First-principles data

Within r2SCAN, Cu2HfO5 (Imm2) is found to have a density ρ of 6.22 g/cm3 and a cohesive energy of 5.15 eV atom⁻¹.
Within r2SCAN, LaMg3N3 (P63/mmc) is found to have a density ρ of 4.21 g/cm3, a formation energy ΔEcp relative to the most competing phases of 73 meV/atom and a cohesive energy of 4.37 eV atom⁻¹.
VO2 (P21/c) was studied in r2SCAN+U, where its density ρ equals 4.16 g/cm3 and its formation energy ΔEcp relative to the most competing phases equals 11 meV/atom. When it is measured, the density is 4.65 g/cm³ (specific gravity).
Mg3MoN4 (P63mc) was studied in r2SCAN, where its density ρ equals 3.66 g/cm3, its formation energy ΔEcp relative to the most competing phases equals 8 meV/atom and its cohesive energy equals 4.73 eV atom⁻¹.
Within r2SCAN+U, CrO(PO4) (Pnma) is found to have a density ρ of 3.23 g/cm3 and a formation energy ΔEcp relative to the most competing phases of 32 meV/atom.
Within r2SCAN, Ti2RuOs (Fm-3m) is found to have a density ρ of 11.06 g/cm3, a formation energy ΔEcp relative to the most competing phases of -3 meV/atom, a cohesive energy of 6.77 eV atom⁻¹ and a DOS at the Fermi level of 0.19 per eV per atom.
Within r2SCAN, Sr4TaP (P-3m1) is found to have a density ρ of 3.53 g/cm3, a formation energy ΔEcp relative to the most competing phases of 67 meV/atom, a cohesive energy of 3.55 eV atom⁻¹ and a DOS at the Fermi level of 0.55 per eV per atom.
La3Sn (Pm-3m) was studied in r2SCAN, where its density ρ equals 6.91 g/cm3, its formation energy ΔEcp relative to the most competing phases equals -1 meV/atom, its cohesive energy equals 4.31 eV atom⁻¹ and its DOS at the Fermi level equals 1.26 per eV per atom.